{"formula": "an O vacancy holding one H in amorphous Sn-Zn oxide (Sn:Zn = 1:2)", "case": "charge +1, with H bonded to Sn at 1.84 Å, Sn at 2.15 Å, and 2.65 Å from the nearest O", "xc": "r2SCAN", "remark": "a learned potential made the glass; this method's wavenumbers just missed their lab check", "harmonic ν_max of H [1/cm]": 1393, "QB(H) [e]": -0.44}
{"formula": "interstitial H in amorphous In2O3 (in cells of 150 atoms)", "case": "H attached to In (1.82 Å) and a second In (2.05 Å), 2.33 Å from the closest O, charge state q = -1", "xc": "r2SCAN", "remark": "a learned potential made the glass; this method's wavenumbers just missed their lab check", "harmonic ν_max of H [1/cm]": 1587, "QB(H) [e]": -0.45}
{"formula": "an O vacancy holding one H in amorphous In-Hf-Zn oxide (In:Hf:Zn = 3:1:2)", "case": "charge +1, with H bonded to Zn at 1.73 Å, In at 2.13 Å, Zn at 2.25 Å, Hf at 2.37 Å, and 2.68 Å from the nearest O", "xc": "r2SCAN", "remark": "a learned potential made the glass; this method's wavenumbers just missed their lab check", "harmonic ν_max of H [1/cm]": 1278, "QB(H) [e]": -0.54}
{"formula": "an O vacancy holding one H in amorphous In-La oxide (In:La = 5:1)", "case": "charge -1, with H bonded to In at 1.75 Å, La at 2.46 Å, and 2.67 Å from the nearest O", "xc": "r2SCAN", "remark": "a learned potential made the glass; this method's wavenumbers just missed their lab check", "harmonic ν_max of H [1/cm]": 1714, "QB(H) [e]": -0.45}
{"formula": "H_O (one H on an O site) in amorphous In-Al-Zn oxide with In:Al:Zn = 3:1:2", "case": "q = +1, d(H–In) = 1.87 Å, d(H–Zn) = 1.89 Å, d_min(H···O) = 2.68 Å", "xc": "r2SCAN", "remark": "a learned potential made the glass; this method's wavenumbers just missed their lab check", "harmonic ν_max of H [1/cm]": 1363, "QB(H) [e]": -0.45}
{"formula": "H_O (one H on an O site) in amorphous In-Ga-Sn oxide with In:Ga:Sn = 4:1:1", "case": "H attached to In (1.87 Å) and a second In (1.97 Å), 2.71 Å from the closest O, charge state q = +1", "xc": "r2SCAN", "remark": "a learned potential made the glass; this method's wavenumbers just missed their lab check", "harmonic ν_max of H [1/cm]": 1458, "QB(H) [e]": -0.46}